Compound  System  Functional  Remark  new fluorine–hafnium bond length in the product [angstrom]  new molybdenum–oxygen bond length in the product [angstrom]
adsorbate-free amorphous HfO2  ligand transfer O* + MoF6 → O-MoF5* + F*, which hands F to a top Hf atom (originally bonded to 5 O), surface unit cell of 1.19 nm²  r2SCAN+rVV10  one patch of a glass that a learned potential made  1.91  1.76